Crystal; System; Theory; Remark; Result
tetragonal (P42/nmc) ZrO2 with Sb on 12.5% of the cation sites and compensating vacancies on 3.12% of the O sites; stress-free, one quasi-random Zr28Sb4O62 cell; r2SCAN+rVV10; the tetragonal cell is distorted, and is tetragonal only on average; "average dynamical charge of Sb, Born (transverse) 4.31 e; average dynamical charge of Zr, Born (transverse) 5.45 e; average dynamical charge of O, Born (transverse) -2.74 e"
P42/nmc tetragonal HfO₂, Sb on 18.8% of cation sites, compensating O vacancies on 4.69% of O sites; stress-free, one quasi-random Hf26Sb6O61 cell; r2SCAN+rVV10; the tetragonal cell is distorted, and is tetragonal only on average; "average dynamical charge of Sb, Born (transverse) 4.23 e; average dynamical charge of Hf, Born (transverse) 5.27 e; average dynamical charge of O, Born (transverse) -2.66 e"